DFT results

crystal	symmetry	system	theory	result
SrSnN2O8	C2/m	-	SevenNet-l3i5 (machine-learned potential)	ΔHf -0.85 eV per atom
rhombohedral In2O3	-	[1-100] axis strained uniaxially by -1.5%	r²SCAN	E_strain 1.930 meV atom⁻¹; σ_uniaxial (tensile > 0) -2.980 GPa
PbInAsSe	R3m, No. 160	-	r²SCAN	electron band mass 0.40 m_e
Cu2ZnBr2I2	P1, No. 1	-	GFN1-xTB (tight binding)	electron band mass 0.42 m_e